DFT results

Compound; Space group; Case; Functional; Remark; Magnetic moment [μB/atom]
hexagonal FeSe; P63/mmc; (11-20) surface, 3.8 Å film; DFT (LDA); -; 1.78
CsErSe4; P4/nbm; -; DFT-r2SCAN; not the ground state; 0.49
TiTa2NbO8; Imm2; -; DFT-PBEsol; doubtful; 0.07
VO2; -; slab cut parallel to the (001) plane, thickness ≈ 7 Å, Nb substituted for the outermost V; revPBE; -; 0.20